{"compound": "Fe2P-type Pt2Ge", "method": "PBEsol", "density of states within about 0.4 eV of the Fermi energy [states/eV per atom]": 0.235}
{"compound": "hexagonal-diamond Ge (10-11) surface", "space_group": "P63/mmc, no. 194", "system": "17.1 Å layer with hydrogen surface passivation", "method": "LDA", "electron affinity χ [eV]": 3.58}
{"compound": "K3TaNb2O9", "space_group": "Cm", "system": "N substituting for O (site 6 of 6), 11.1% N", "method": "SCAN", "total magnetic moment per cell [μB]": 1, "maximum spin magnetic moment on a single atom [μB]": 0.618}
{"compound": "WMoO6", "space_group": "P4mm, no. 99", "system": "N on the O site (next to 1 W), 1/24 substitution", "method": "r²SCANh", "theoretical maximum gap around the Fermi energy [eV]": 0.474, "theoretical HOMO-LUMO energy gap ΔEHL [eV]": 0.000, "total magnetic moment per cell [μB]": 1, "maximum spin magnetic moment on a single atom [μB]": 0.544}
{"compound": "K4ZnP2", "space_group": "R-3m", "system": "(11-20) surface, 8.5 Å film", "method": "PBE", "electron affinity χ [eV]": 2.50}
{"compound": "B1 MgS (001) surface", "system": "t_film = 10.4 Å", "method": "PW91", "electron affinity χ [eV]": 2.72}
{"compound": "InAgS2", "space_group": "P3m1, no. 156", "method": "PBEsol", "remark": "doubtful", "mean Fermi speed [10⁵ m/s]": 2.339}
{"compound": "Nb4Ta2AsP5", "space_group": "Cm, no. 8", "method": "r2SCAN", "a-axis lattice constant [Å]": 11.97, "cell parameter along the b axis [Å]": 3.354, "unit cell dimension c [Å]": 10.05}